DFT results

compound; case; functional; remark; ΔE_TS relative to the clean surface (gas-phase reference for both) [eV]
HCOOH* → HCO* + OH* on ruthenium(10-15) with a preadsorbed acac layer of 1.8 acac per nm²; 1.69 nm² cell, acac: acetylacetonate; r2SCAN+rVV10//rev-vdW-DF2; "the same calculation in rev-vdW-DF2 missed its lab check on clean surfaces' barriers; the clean surface's value is doubtful; the clean surface's cell may differ in width"; -0.29